First-principles data

At the r²SCAN level, the europium iridium germanide EuIrGe [I4_1md] shows a calculated band gap of 0.00 eV.
At the r²SCAN level, the Tm-W-Ir compound TmWIr6 [P4/mmm] shows a density of 20.61 g/cm³ and a states at Fermi level of 0.468 per eV per atom.
At the r2SCAN with independent particles and HSE06's gap, where absorption reaches 1 per μm level, lithium perrhenate (LiReO4) [P3_121] (gap: HSE06, wavelength: 589, thickness: 500) shows a photon energy at which absorption reaches 1 per μm of 6.00 eV.
According to r2SCAN+rVV10, the thallium iron oxide TlFeO2 [R-3c] has a density of 7.77 g/cm³ and a cohesive energy of 4.62 eV/atom.
At the r2SCAN+U level, the sodium manganese oxide Na3Mn2O5 [P-1] shows a net moment of 0.00 μB per atom.
At the PBE level, potassium molybdate (K2MoO4) [C2/m] shows a density of 2.95 g/cm³ and a cohesive energy of 5.08 eV/atom. Measurements on K2MoO4 (C2/m) find a density of 3.105 g/cm³ (monoclinic, X-ray powder diffraction).
According to r²SCAN, the rubidium gold bromide Rb3AuBr2 [I4/mmm] has a density of 4.06 g/cm³, an energy above competing phases of 21 meV/atom and a cohesive energy of 2.79 eV/atom.
According to a study of an altermagnet's splitting in HSE06 (with r2SCAN+rVV10's k-mesh correction), the scandium chromium sulfide ScCrS3 [P6_322] (remark: from a coarse k-mesh) has a mean altermagnetic splitting in HSE06 of 0.039 eV.